PBEsol predicts that Au2In [I4/mmm] has a lattice constant a of 3.645 Å, a lattice constant c of 8.472 Å, a density of 15.01 g/cm³ and a mean distance to the nearest neighbour of 2.817 Å.

PBEsol predicts that Mg3Cd5C4 [P-43m] has a highest zone-centre vibration of the computed cell of 459.9 cm⁻¹.

PBEsol predicts that RbNa2BN2 [I4/mmm] (on the lattice of KNa2BN2) (remark: without LO-TO splitting) has a highest zone-center phonon frequency of 1676 cm-1.

PBEsol predicts that Sc3As2Bi [P-3m1] has a density of 6.284 g/cm³, a mean distance to the nearest neighbour of 2.738 Å, a lattice constant a of 3.886 Å, a lattice constant c of 9.973 Å and a mean distance from the Sc site to its 6 nearest neighbours of 2.798 Å.

r²SCAN-L predicts that Al4P3N [R3m] has a hole mass (harmonic mean over directions) of 0.422 m_e.

HISS predicts that Ag2ZnSiSTe3 [Cm] has a theoretical band gap of 1.4 eV.

B1WC predicts that LuOF [Pnma] (constrained to the ScOF lattice) has a theoretical band gap of 7.3 eV.

PET-OMat-S (machine-learned potential) predicts that In2GaP2Sb [I-4m2] (remark: without LO-TO splitting) has a highest zone-center phonon frequency of 300 cm-1.